the surface reaction Ta(NH)F<sub>3</sub>(a) → TaNF<sub>3</sub>(a) + H(a) on the N termination of ε-TaN(10-11) was studied in rev-vdW-DF2 (remark: this method puts whole depositions too far uphill), where its reaction energy for separately adsorbed reactants and products equals -0.79 eV.